DFT results

| Formula | Symmetry | System | Functional | Result |
|---|---|---|---|---|
| CoPbSiO$_4$ | P6$_3$ | - | r²SCAN+U | enthalpy of formation -2.10 eV atom⁻¹ |
| ruthenium monosulfide (RuS) | P6$_3$/mmc | - | r2SCAN | volume 14.4 Å³/atom |
| ZnAl2SnN4 | Pc | - | r2SCAN | volume 11.8 Å³/atom |
| IrPt$_3$NaCs$_2$Te$_6$ | R$\bar{3}$m | - | r²SCAN+rVV10 | volume 30.4 Å³/atom |
| A15 Ta$_3$Sb | - | (2 1 0) slab | PBEsol | surface formation energy 2.39 J m⁻² |
| ReMoSi$_2$ | P4mm | - | r²SCAN, with independent particles | imaginary part of the film's refractive index at 193 nm 2.51; refractive index n of the film at 193 nm 2.90; film thickness required to reach an optical density of 3 at 193 nm 40 nm |
| Ba3Sc2IrO9 | Immm | - | r2SCAN | B$_0$ 143 GPa |
| ZrHf$_3$O$_8$ | P$\bar{1}$ | - | r2SCAN | net spin moment 0.00 Bohr magnetons per atom |
| ZrTiO4 | P2/c | (010) surface | r2SCAN | surface formation energy 0.74 J m⁻² |
| ScK$_8$S$_4$ | F$\bar{4}$3m | - | r²SCAN+rVV10 | crystallographic density D$_x$ 1.52 g/cm^3; decomposition energy (negative if stable) 122 meV atom⁻¹; energy of cohesion 2.93 eV atom⁻¹; density of states at the Fermi level 0.16 per eV per atom |
| NbZn2Al | P4/mmm | - | r2SCAN | crystallographic density D$_x$ 6.93 g/cm^3; decomposition energy (negative if stable) -26 meV atom⁻¹; energy of cohesion 3.57 eV atom⁻¹; density of states at the Fermi level 0.21 per eV per atom |
| scandium nickel borocarbide (ScNi$_2$B$_2$C) | Cmcm | - | r2SCAN | B$_0$ 191 GPa |